First-principles data

We ran rev-vdW-DF2//r²SCAN+rVV10 on the reaction O-H* + Ta(NMe2)5 → O-Ta(NMe2)4* + HNMe2 (Ta(NMe2)5 = pentakis(dimethylamido)tantalum) at a full inhibitor layer of (dimethylamino)trimethylsilane (bound by SiMe3(NMe2) + H* → SiC3H9* + C2H7N; 0.7 per nm²) on model SiOCH: methylated a-SiO2, 2.8 Si-CH3 nm⁻², 1.4 OH nm⁻² (1.45 nm² surface unit cell) (remark: not checked against measurements; one patch of a glass that a learned potential made; the slab may have a lower form) and found that its apparent activation energy relative to the separated reactants is 0.23 eV, its activation barrier from the adsorbed state is 0.93 eV, its transition-state destabilization by the inhibitor (positive if raised), inhibited minus uninhibited surface at their respective best sites is 1.04 eV, its energy of the adsorbed products relative to the separated reactants is -0.82 eV and its ΔE_r for non-interacting reactants going to non-interacting products is -0.48 eV. When the band of the bend of OH bonded to two Hf (the lower in wavenumber of 2 such; one mode per cell) at the reacting site before the step OH* + CF3COOH → O2CCF3* + H2O on hydroxylated monoclinic HfO2(-111), with 2.3 terminal OH and 2.3 bridging OH per nm² (1.3 nm² cell) is calculated with rev-vdW-DF2 (remark: not checked against measurements), the per-cell infrared absorption intensity for light polarized normal to the surface is 29 km/mol. When Ti(OiPr)4 adsorbed on amorphous InGaZnO4 with 6.9 OH per nm² (non-dissociative adsorption, θ = 0.43 nm⁻²) is calculated with HSE06-D3//r²SCAN+rVV10 (remark: not checked against measurements; partly dissociated, with a bond stretched by over 18%; one small patch, and a learned potential made the glass; the surface is metastable, as it has a lower form; a bond of the surface opens), the E_slab+ads − E_slab − E_ads,free is -2.60 eV. When an O atom (bonded to 2 Si of the surface) of reacted N2O (split into N2 (with no bond to the surface) and O (on Si)) on Cl-terminated Si(100)-(2×1) (one Cl per dimer atom) (0.85 nm⁻² coverage) is calculated with PBEsol ΔSCF on r²SCAN+rVV10 geometries (remark: other products may be lower), the O 1s XPS binding energy referred to the vacuum level of the surface before adsorption and calibrated to a single measured peak is 537.03 eV.